Calculated properties

ωB97M-V//ωB97X-D3(BJ) predicts that the gas-phase EI fragmentation pathway RuCl(CO)₃ + e⁻ → Ru(CO)₃ + Cl⁺ + 2e⁻ (remark: not checked against measurements) has a thermochemical threshold at 0 K of 16.65 eV.
r2SCAN+rVV10 predicts that the reaction O-H* + SnCl4 → O-SnCl3* + HCl on amorphous SiO₂ with 4.1×10¹⁴ OH/cm² (1.45 nm² supercell) (remark: one patch of a glass that a learned potential made; the slab has a lower form) has a dTS(H–Cl) of the bond formed in the reaction of 1.56 Å, a dTS(Sn–O) of the bond formed in the reaction of 1.98 Å, an O–H separation at the saddle point for the bond that breaks of 1.21 Å, a Sn–Cl separation at the saddle point for the bond that breaks of 3.19 Å, a lower bound on the saddle-point imaginary frequency of 85 cm-1 and a zero-point vibrational energy (ZPVE) correction to the transition-state energy vs separated reactants of -0.12 eV.
harmonic transition-state theory on rev-vdW-DF2 gives the reaction AlClF2* → AlF2* + Cl* on Al/Ni-terminated NiAl(110) (remark: this method missed its lab check on barriers; the saddle has no imaginary mode on a rigid slab) a log10 of the forward rate coefficient in s⁻¹ at 200 °C of 7.4, a log10 of the forward rate coefficient in s⁻¹ at 300 °C of 8.4, a log10 of the forward rate coefficient in s⁻¹ at 400 °C of 9.1, a lg(k_rev/s⁻¹) at 300 °C, site-normalised, unit coverages of 11.4 and a log10 of the reaction probability per incident gas molecule at 300 °C of 0.0.
DFT (r2SCAN) gives the fcc-Rh(111)/bcc-W(110) (2 ML)/fcc-Rh(111) junction (bottom-up layer order, 6:5:6 surface meshes in the common cell, largest strain 2.6%, in-plane misorientation of close-packed rows 19° between layers 1 and 2 and 19° between layers 2 and 3, crystal axes of the two leads aligned) (remark: this method missed its lab check; an idealized interface; it has moments that may be an artifact) a work of adhesion between the W and the upper Rh of 5.13 J m⁻².
ωB97M-V//r2SCAN+rVV10 predicts that the reaction O-H* + Hf(MeCp)2Me(OMe) → O-Hf(MeCp)2Me* + MeOH (Hf(MeCp)2Me(OMe) = methoxo(methyl)bis(methylcyclopentadienyl)hafnium) at a full inhibitor layer of acetylacetone (enol) (bound by Hacac + OH* → C5H7O2* + H2O; 3.3 per nm²), less one molecule per cell, on amorphous HfO₂ with 6.7×10¹⁴ OH/cm² (1.19 nm² supercell) (remark: not checked against measurements; a spectator ligand has slipped on or left its metal; one patch of a glass that a learned potential made) has an apparent activation energy relative to the separated reactants of 1.38 eV, an activation barrier from the adsorbed state of 2.36 eV and a ΔE‡ shift of the TS level by the inhibitor (inhibited − uninhibited, best site on each) of 2.13 eV.
r2SCAN+rVV10//rev-vdW-DF2 gives the reaction Si2Cl6* → SiCl2SiCl3* + Cl* on Si-terminated CoSi2(111) precovered with 2.0 Co(Cp) per nm² (surface cell area 1.49 nm²) (remark: the same calculation in rev-vdW-DF2 missed its lab check on clean surfaces' barriers; the barrier may be too low, as DFT didn't follow the whole path) an Ea from the adsorbed reactant of 1.12 eV, an Ea of the reverse step, with the products adsorbed apart as the reference of 2.89 eV and a transition-state level on the energy profile, with the gas-phase reactant as zero of 0.55 eV.
DFT (r2SCAN) gives MoSi₂ (I4/mmm, No. 139) (C11b structure, equibiaxial tension in the (001) plane, out-of-plane stress relaxed) a mean in-plane Cauchy stress at a biaxial strain of 12% of 33.3 GPa, a mean in-plane Cauchy stress at a biaxial strain of 14% of 34.2 GPa, a mean in-plane Cauchy stress at a biaxial strain of 16% of 34.2 GPa and a mean in-plane Cauchy stress at a biaxial strain of 18% of 33.3 GPa.
PBE0-D3(BJ) gives the gas-phase reaction Si(CH2tBu)(NMe2)3 → Si(NMe2)3 + CH2tBu a Si-C bond distance to the departing ligand in the reactant complex of 1.887 Å, a total Wiberg-Mayer bond index to the leaving ligand of 0.83, a relaxed stretching force constant of the bond being broken of 262 N/m, a q_Bader(leaving ligand) in the reactant of -0.70 e and an unrelaxed electronic dissociation energy of 419 kJ mol⁻¹.
rev-vdW-DF2 gives atomic B adlayer on Co(0001) (surface cell area 0.85 nm²) (remark: not checked against measurements; the surface itself rearranges; lies above a mixture of thinner and denser layers in rev-vdW-DF2) an average formation energy per adsorbate at a coverage of 16.5 nm⁻², relative to gas-phase BH₃ and H₂ of -1.09 eV and an average formation energy per adsorbate at a coverage of 18.8 nm⁻², relative to gas-phase BH₃ and H₂ of -1.10 eV.
r2SCAN ΔSCF predicts that an O atom (neighbours Ga at 1.86 Å (which has 4 O), Ga at 1.88 Å (4 O), Ga at 1.88 Å (4 O)) in amorphous InGaZnO₄ generated with a cooling rate of 3 K/ps (pristine, quenched model 3) (remark: not checked against measurements; a learned potential made the glass) has an O 1s BE shift vs. mean O BE of the defect-free film of 0.97 eV.
harmonic transition-state theory on optB88-vdW//rev-vdW-DF2 predicts that the reaction MoCp(CO)2(NO)* → MoCp(CO)2* + NO* on Mo(110) precovered with 1.1 (Cp) per nm² (surface cell area 1.75 nm²) (remark: the same calculation in rev-vdW-DF2 missed its lab check on clean surfaces' barriers; it may split as it lands; only an estimate, as no saddle converged; may be too fast, as any rise to the separated fragments isn't counted) has a log10 of the forward rate coefficient in s⁻¹ at 200 °C of 7.7, a log10 of the forward rate coefficient in s⁻¹ at 300 °C of 8.7 and a log10 of the forward rate coefficient in s⁻¹ at 400 °C of 9.4.
PBE0-D3(BJ)//ωB97X-D3(BJ) gives gaseous PH2(SiH3) (name: (silyl)phosphine) (remark: not checked against measurements; the ion is at best metastable) an adiabatic EA of -0.48 eV and a vertical detachment energy of the anion of 0.71 eV.
RPBE//rev-vdW-DF2 predicts that the reaction Ru(EtCp)2* → Ru(EtCp)* + (EtCp)* on Ru(0001) precovered with 5.0 O per nm² (surface cell area 1.59 nm²) (remark: a lower path, on which other bonds change too, may exist; the path may rise further; only an estimate, as no saddle converged; the reactant is unbound in this method, so this means little) has an Ea from the adsorbed reactant of 2.06 eV.
scalar-relativistic r2SCAN predicts that an isolated pair of neutral Rb and Lu atoms (lowest electronic state found, relative to the separate atoms) (remark: not checked against measurements) has a pair interaction energy at an interatomic distance of 0.8 Å of 545.0 eV, a pair interaction energy at an interatomic distance of 0.9 Å of 340.2 eV, a pair interaction energy at an interatomic distance of 1 Å of 218.0 eV, a pair interaction energy at an interatomic distance of 1.1 Å of 143.2 eV, a pair interaction energy at an interatomic distance of 1.2 Å of 95.32 eV and a pair interaction energy at an interatomic distance of 1.3 Å of 64.55 eV.
r2SCAN+rVV10 with HSE06 band edges predicts that a Ru interstitial defect (Ruᵢ) in AlSb (remark: a lower state may be missing; spin-orbit coupling matters here, and is left out; less sure for a partly filled d or f shell; a charge may not be stable) has a (2+/+) level relative to the valence band maximum of 0.09 eV, a (2+/+) level's depth below the conduction band minimum of 1.67 eV, a (0/2-) level relative to the valence band maximum of 1.50 eV and a (0/2-) level's depth below the conduction band minimum of 0.25 eV.
LAK on r2SCAN geometries gives an In atom (with a share of the trapped electrons; neighbours O at 2.23, 2.25, 2.28 and 2.30 Å; nearest metal Zn at 3.10 Å; 1.66 Å from the defect) at an O vacancy holding one H (charge -1; as H on metal; the missing O was bonded to 3 In and 1 Zn; nearest metals In at 1.7 Å, In at 2.1 Å, In at 2.5 Å, In at 2.7 Å and Zn at 3.7 Å) in amorphous phase of In-Ga-Zn-O with 3:1:2 cation stoichiometry (remark: such values missed their lab check, which had only other elements; a learned potential made the glass; it may ionize in a larger cell; metals trap two of the electrons, and in HSE06 such forms are almost never as stable as charge +1; the sign means little, as η is near 1) a ¹¹⁵In C_Q of 87 MHz and an EFG asymmetry parameter η of 0.96.
HSE06-D3(BJ)//r2SCAN+rVV10 predicts that the ligand transfer F* + SiCl4 → Cl* + SiFCl3, which hands Cl to a top Zn atom (originally bonded to 4 F and 1 O; already with 1 Cl in place of as many F) on F-terminated wurtzite ZnO(101̄0) with 11.9 F/nm² (1.34 nm² surface cell) (remark: not checked against measurements; the surface is metastable, as it has a lower form) has a reactant adsorption energy before reaction (negative means binding) of -0.57 eV, a reaction energy from the separated reactants to the separated products of -0.99 eV, a ΔE from separated reactants to adsorbed products, prior to desorption of -1.52 eV and a reaction energy of the product desorption step of 0.53 eV.
hybrid DFT (HSE06) predicts that an O vacancy with added 2 H near the interface of amorphous SiO2 on amorphous InGaZnO4 (1.3 Å into the amorphous InGaZnO4 from interface 1) (remark: one site in one model; a lower structure may be missing; the passivant doesn't stay bonded at the defect; includes a wider rearrangement of the stack; an unsure charge correction; not checked against measurements) has a passivation energy with respect to molecular H₂ for EF at midgap of amorphous InGaZnO₄ (exothermic < 0) of -3.51 eV.
HSE06 on r2SCAN geometries gives bulk SnO₂ (P42/mnm) in which Ti substitutes for 6.25 mol% of the Sn (dopant density 1.7×10²¹ cm⁻³) (periodically doped with neutral impurities, r2SCAN cell parameters from before doping, excluding SOC) (remark: not checked against measurements) a mean energy of the second-lowest Ti d level in the conduction band (above the valence band edge) of 4.76 eV, a bottom of the second-lowest Ti d level in the conduction band (above the valence band edge) of 4.63 eV, a top of the second-lowest Ti d level in the conduction band (above the valence band edge) of 4.83 eV, a filling of the second-lowest Ti d level in the conduction band of 0.0 % and a share on Ti of the second-lowest Ti d level in the conduction band of 84 %.
ωB97M-V/SMD//B3LYP-D4 predicts that HF₂⁻-mediated Si–O bond scission in the SiO₂ model cluster Si(OH)F₂-OSiH₃ in water (1 further explicit water, etchant at 1 mol/L, associative path) (remark: this method missed its lab check; with so few waters the separated reactants lie too high, so the etchant seems too reactive) has a free energy of activation ΔG_act (25 °C, max. rise from reactants or any prior minimum) of 39.8 kJ mol⁻¹, a log10 of the Eyring rate constant per bond (s⁻¹) at 25 °C and 1 M etchant of 5.8 and a log10 of the dilute-limit bimolecular TST rate constant per bond in M⁻¹ s⁻¹ at 25 °C of 7.6.
CCSD(T)//ωB97X-D3(BJ) predicts that the gas-phase abstraction ScCl3 + SiCl3 → ScCl2 + SiCl4 (remark: the same calculation in ωB97M-V missed its lab check on transition metals' reaction enthalpies) has a molar reaction enthalpy ΔrH at T = 298 K of 58.9 kJ mol⁻¹.
ωB97X-D3(BJ) predicts that the gas-phase abstraction reaction of SiH₃CH₃ with OH to give SiH₂CH₃ and H₂O has an entropy change of the reaction at 298 K and 1 bar of 17.7 J/(mol K) and a ΣZPE(products) − ΣZPE(reactants) of 7.9 kJ mol⁻¹.
hybrid DFT (HSE06) predicts that In-site Ag (Ag_In) in bixbyite In₂O₃ (Ia3̄, No. 206) (indium site of C2 point symmetry, uncharged defect) has a radial distance R of the 2 nearest O atoms from Ag of 1.98 Å, an Ag–O bond-stretching stiffness for each of the 2 O atoms closest to Ag of 12.0 eV/Å², a 3rd to 4th shortest Ag–O interatomic distance of 2.10 Å, a k_stretch(Ag–O) for the 3rd–4th nearest O of 5.3 eV/Å², a distance from Ag to each of its 5th through 6th closest O neighbors of 2.54 Å and an Ag–O stretching force constant for the 5th to 6th nearest O atoms of 0.4 eV/Å².
RPBE on rescaled rev-vdW-DF2 geometries gives carbon in-diffusion at the stepped Ir(211) surface (1.4 C atoms/nm², from the lowest-energy site within 2.15 Å below the surface to the lowest-energy site at a depth of 2.15–4.3 Å) a zero-point-exclusive overall barrier height of 2.53 eV.